1. rhombohedral AlInO3 (space group R3c, #161): MACE-MPA-0 (machine-learned potential) elastic stiffness c44 84.39 GPa, highest phonon frequency at q = 0 for the cell used in the calculation 649.7 cm⁻¹, Poisson's ratio νH in the Hill approximation 0.269, polycrystalline P-wave velocity 6.954 km s⁻¹, polycrystalline shear wave velocity 3.909 km s⁻¹, Debye temperature from elastic wave velocities 590.3 K
2. trigonal In2SSe (space group P3m1, #156): r²SCAN+D3(BJ)-ATM elastic stiffness c44 8.96 GPa
3. ScInAlGaO6 (space group R3): GGA-PBEsol elastic stiffness c44 82.35 GPa, highest phonon frequency at q = 0 for the cell used in the calculation 662.2 cm⁻¹, mixing energy relative to ScInGa2O6 and ScInAl2O6 in the R3 structure 3.680 meV/atom, Poisson's ratio νH in the Hill approximation 0.313, polycrystalline P-wave velocity 7.544 km s⁻¹, polycrystalline shear wave velocity 3.938 km s⁻¹
4. trigonal CoScSeTe (space group P3m1, #156): PET-OMat-S (machine-learned potential) elastic stiffness c44 22.55 GPa, Poisson's ratio νH in the Hill approximation 0.320, polycrystalline P-wave velocity 3.835 km s⁻¹, polycrystalline shear wave velocity 1.972 km s⁻¹, Debye temperature from elastic wave velocities 238.2 K